DFT results

r2SCAN+rVV10 predicts that GaBiIn2S6 (Cm) (remark: doubtful: it includes the strain energy of another functional's geometry) has an energy of mixing from BiInS3 and GaInS3 in the Cmc21 structure of 82.42 meV/atom.